First-principles data

DFT (PBEsol) predicts that a (010) slab of monoclinic MgIn<sub>2</sub>Sb (Cm, no. 8) (8.2 Å film) has an E<sub>surf</sub> of 0.41 J m-2. DFT (PBE) gives a (001) slab of orthorhombic RhGe (Pnma, no. 62) (6.5 Å film) an E<sub>surf</sub> of 1.43 J m-2. DFT (PBE) predicts that a (001) slab of γ-LiAlO<sub>2</sub> (9.4 Å film) (remark: doubtful: it includes the strain energy of another functional's geometry) has an E<sub>surf</sub> of 1.61 J m-2. DFT (PBEsol) gives the (110) surface of beta-MoGe2 (I4/mmm) (7.1 Å film) (remark: doubtful: it includes the strain energy of another functional's geometry) an E<sub>surf</sub> of 1.89 J m-2. SevenNet-l3i5 (machine-learned potential) gives a (110) slab of orthorhombic CoPt<sub>2</sub>Cu (Pmmm, no. 47) (4.3 Å film) an E<sub>surf</sub> of 1.71 J m-2. SevenNet-0 (machine-learned potential) predicts that a (0001) slab of hexagonal CrSn<sub>2</sub> (P6<sub>4</sub>22, no. 181) (5.0 Å film) has an E<sub>surf</sub> of 0.25 J m-2. DFT (PBE) predicts that a (110) slab of B2 VMn (8.1 Å film) (remark: doubtful) has an E<sub>surf</sub> of 3.15 J m-2. DFT (PBEsol) gives a (110) slab of alpha′-CoFe (7.9 Å film) an E<sub>surf</sub> of 2.66 J m-2. DFT (PBE) gives a (11-20) slab of rhombohedral CuCrSe<sub>2</sub> (R3m, no. 160) (5.5 Å film) (remark: doubtful: it includes the strain energy of another functional's geometry) an E<sub>surf</sub> of 0.45 J m-2. DFT (r2SCAN) predicts that a (0001) slab of D019 MgCd<sub>3</sub> (P6<sub>3</sub>/mmc, no. 194) (5.1 Å film) (remark: doubtful: it includes the strain energy of another functional's geometry) has an E<sub>surf</sub> of 0.56 J m-2. SevenNet-0 (machine-learned potential) predicts that a (110) slab of tetragonal Co<sub>2</sub>CdSi (P4/mmm, no. 123) (7.9 Å film) has an E<sub>surf</sub> of 1.33 J m-2. BLYP predicts that a (100) slab of orthorhombic Ti<sub>2</sub>SiGe (Pmn2<sub>1</sub>, no. 31) (5.5 Å film) has an E<sub>surf</sub> of 1.18 J m-2. MACE-MPA-0 (machine-learned potential) predicts that a (010) slab of orthorhombic HfTiN<sub>2</sub> (Pmmn, no. 59) (4.4 Å film) has an E<sub>surf</sub> of 1.37 J m-2. DFT (r2SCAN) predicts that the (110) surface of zinc-blende HgSe (F-43m) (19.9 Å film) (remark: doubtful: it includes the strain energy of another functional's geometry) has an E<sub>surf</sub> of 0.19 J m-2. SevenNet-0 (machine-learned potential) gives the (11-20) surface of Ge2SbAuTe5 (P3m1) (4.2 Å film) an E<sub>surf</sub> of 0.10 J m-2. DFT (PBE) gives a (001) slab of monoclinic MgHg<sub>2</sub> (C2/m, no. 12) (20.3 Å film) (remark: doubtful: it includes the strain energy of another functional's geometry) an E<sub>surf</sub> of 0.96 J m-2. DFT (PBEsol) predicts that a (010) slab of monoclinic SnGeS<sub>2</sub> (Cm, no. 8) (7.8 Å film) has an E<sub>surf</sub> of 0.23 J m-2. MACE-MPA-0 (machine-learned potential) predicts that a (010) slab of orthorhombic Ga<sub>3</sub>PAs<sub>2</sub> (Imm2, no. 44) (5.9 Å film) has an E<sub>surf</sub> of 0.58 J m-2. MACE-MPA-0 (machine-learned potential) gives the (001) surface of ε-Ti2N (P42/mnm) (6.0 Å film) an E<sub>surf</sub> of 2.55 J m-2. DFT (PBE) predicts that a (001) slab of tetragonal WGe<sub>2</sub> (I4/mmm, no. 139) (12.3 Å film) has an E<sub>surf</sub> of 1.46 J m-2. LAK predicts that the (110) surface of chalcopyrite AgInSe2 (I-42d) (10.9 Å film) (remark: doubtful: it includes the strain energy of another functional's geometry) has an E<sub>surf</sub> of 0.39 J m-2. DFT (PBEsol) predicts that the (100) surface of YNiSi3 (Cmmm) (7.8 Å film) has an E<sub>surf</sub> of 1.70 J m-2. DFT (r2SCAN) predicts that the (010) facet of Pb4SSeTe2 (C2/m) (4.4 Å thick layer) (remark: doubtful: it includes the strain energy of another functional's geometry) has an E<sub>surf</sub> of 0.22 J m-2. DFT (PBEsol) gives the (010) surface of TaNb (Cmmm) (9.3 Å film) an E<sub>surf</sub> of 2.43 J m-2.